Calculated properties

When a free-standing 2D crystal of tetradymite-type Bi2Se2Te (1L nanosheet) is calculated with r2SCAN+D3(BJ), the ionization potential (IP) is 6.2 eV. When substitutional P in Ge (germanium) (sublattice concentration 1/32) is calculated with DFT-PBEsol, the ΔE_sub is 0.6 eV.